Calculated properties

According to r2SCAN meta-GGA, PtAg5Au4 (P4/mmm) has a shear modulus of 31.8 GPa, a Young's modulus of 88.5 GPa, a transverse contraction ratio of 0.39, a density ρ of 14.8 g/cm³, a bulk modulus of 136 GPa and an A^U of 1.0.
According to r2SCAN meta-GGA, LiPO3 (lithium metaphosphate) (P21/c) has a shear modulus of 18.3 GPa, a Young's modulus of 46.8 GPa, a transverse contraction ratio of 0.28, a density ρ of 2.40 g/cm³, a bulk modulus of 33.8 GPa and an A^U of 2.2. In experiments on LiPO3 (amorphous), the Young's modulus is 46.3 GPa (293 K), the Poisson's ratio is 0.28 (293 K) and the bulk modulus is 35.1 GPa (293 K). In experiments on LiPO3 (phase not stated), the density is 2.55 g/cm³ (powder, 293 K).
At the r2SCAN meta-GGA level, DyFeB4 (Pbam) shows a shear modulus of 192 GPa, a Young's modulus of 437 GPa, a transverse contraction ratio of 0.13, a density ρ of 7.59 g/cm³, a bulk modulus of 197 GPa and an A^U of 0.13.
According to r2SCAN meta-GGA, RbNaMo3O10 (Pnma) has a shear modulus of 19.7 GPa, a Young's modulus of 50.5 GPa, a transverse contraction ratio of 0.28, a density ρ of 4.12 g/cm³, a bulk modulus of 31.0 GPa and an A^U of 2.5.
According to r2SCAN meta-GGA, Nb2VGe6 (C222) has a shear modulus of 114 GPa, a Young's modulus of 270 GPa, a transverse contraction ratio of 0.19, a density ρ of 7.92 g/cm³, a bulk modulus of 143 GPa and an A^U of 0.05.
According to r2SCAN meta-GGA, NdTm3S6 (P21/m) has a shear modulus of 39.4 GPa, a Young's modulus of 102 GPa, a transverse contraction ratio of 0.29, a density ρ of 6.12 g/cm³, a bulk modulus of 80.3 GPa and an A^U of 0.23.
At the r2SCAN meta-GGA level, Mg2Pd3As (R-3m) shows a shear modulus of 40.2 GPa, a Young's modulus of 109 GPa, a transverse contraction ratio of 0.35, a density ρ of 7.36 g/cm³, a bulk modulus of 119 GPa and an A^U of 0.37.
According to r2SCAN meta-GGA, Ba3TaN3Cl2 (P63cm) has a shear modulus of 29.7 GPa, a Young's modulus of 76.2 GPa, a transverse contraction ratio of 0.28, a density ρ of 5.57 g/cm³, a bulk modulus of 58.2 GPa and an A^U of 0.10.
At the r2SCAN meta-GGA level, Sr2Zn4Ga3Sn (P-4m2) shows a shear modulus of 32.2 GPa, a Young's modulus of 81.3 GPa, a transverse contraction ratio of 0.26, a density ρ of 6.01 g/cm³, a bulk modulus of 57.0 GPa and an A^U of 0.08.
At the r2SCAN meta-GGA level, HfNb5 (Cmmm) shows a shear modulus of 28.0 GPa, a Young's modulus of 79.2 GPa, a transverse contraction ratio of 0.42, a density ρ of 9.55 g/cm³, a bulk modulus of 157 GPa and an A^U of 2.3.
At the r2SCAN meta-GGA level, Sr2NiRhIn4 (Amm2) shows a shear modulus of 29.2 GPa, a Young's modulus of 74.0 GPa, a transverse contraction ratio of 0.27, a density ρ of 6.94 g/cm³, a bulk modulus of 49.5 GPa and an A^U of 0.89.
At the r2SCAN meta-GGA level, Pd5Au2Bi (I4/mmm) shows a shear modulus of 34.8 GPa, a Young's modulus of 97.1 GPa, a transverse contraction ratio of 0.40, a density ρ of 14.2 g/cm³, a bulk modulus of 155 GPa and an A^U of 0.96.